With HSE06 hybrid DFT, we obtain for Cu1 F6 Mn1 [P-1] (temperature: 300) (remark: without scattering by spins) a lattice thermal conductivity in its best direction at 300 K by the Boltzmann equation in HSE06 of 4.54 W/(m K), a mean lattice thermal conductivity with one isotope of each element at 300 K by the Boltzmann equation in HSE06 of 3.46 W/(m K), a lattice thermal conductivity along a at 300 K by the Boltzmann equation in HSE06 of 3.35 W/(m K), a lattice thermal conductivity along b at 300 K by the Boltzmann equation in HSE06 of 3.42 W/(m K) and a lattice thermal conductivity along c at 300 K by the Boltzmann equation in HSE06 of 4.51 W/(m K).